AuInSe2 (space group R-3m), wavelength: 248; HSE06; real part of the complex refractive index at 248 nm from HSE06 bands: 3.09; birefringence at 248 nm from the HSE06 band structure: 0.723
Ag2HgSiTe4 (space group I-4), wavelength: 248; HSE06; real part of the complex refractive index at 248 nm from HSE06 bands: 2.52; birefringence at 248 nm from the HSE06 band structure: 0.394